Computed values

Compound, Space group, System, Method, γ_surf [J m⁻²]
orthorhombic Mg₃S₂O₁₂Se, Cmcm, (101) face, r²SCAN, 0.77